Task: estimate the PET-MAD-S 1.6 (machine-learned potential) result for the (11-20) surface of PdTeSe (space group P3m1) (7.8 Å film).
Answer: surface energy 0.69 J m-2

Task: estimate the MACE-MPA-0 (machine-learned potential) result for the (10-11) surface of Ti3O2 (space group R-3c) (4.2 Å film).
Answer: surface energy 1.61 J m-2

Task: estimate the PET-MAD-S 1.6 (machine-learned potential) result for MoTi3N2(1 0 0) (space group Imm2) (8.3 Å slab).
Answer: surface energy 2.22 J m-2

Q: What does LDA give for ZnCdSe2(11-20) (space group R3m) (16.8 Å slab) (remark: doubtful: it includes the strain energy of another functional's geometry)?
A: The surface energy is 0.41 J m-2.